W₂CO(11-20) (space group P3m1, No. 156), slab thickness = 8.8 Å by PET-OMAD-S (machine-learned potential) => surface energy per unit area 0.67 J m⁻²
V5B2Si (space group I4/mcm), Nb substituting for V (14-fold site), 5% Nb by vdW-DF2 => density of states within about 0.4 eV of the Fermi energy 0.506 states/eV per atom
MoReSe₄ (space group Cm, No. 8), two-dimensional (2D) nanosheet, 2 ML by PBE+D3(BJ) => workfunction 4.17 eV
VTaC₂ (space group P-6, No. 174) by DFT-PBE => density of states within about 0.4 eV of the Fermi energy 0.474 states/eV per atom
PbCdSe₂(11-20) (space group R-3m, No. 166), slab thickness = 6.2 Å by HSE06@PBE => electron affinity 4.17 eV
CrAlB₃(010) (space group Cm, No. 8), slab thickness = 5.9 Å by DFT-PBEsol (remark: doubtful) => mean NN distance 1.874 angstrom, film thickness t from the outermost nuclear positions 4.776 angstrom, closest atom–atom distance 1.657 angstrom
In₂Al₂AsSb₃ (space group Pmm2, No. 25) by DFT-PBE => lattice parameter a 4.451 angstrom, lattice parameter b 8.950 angstrom, c lattice constant 6.297 angstrom
InSb, (110) slab, ~14 Å thick by DFT (LDA) => lattice parameter a 4.561 angstrom, lattice parameter b 6.450 angstrom, mean NN distance 2.783 angstrom, thickness between the outermost atoms 11.99 angstrom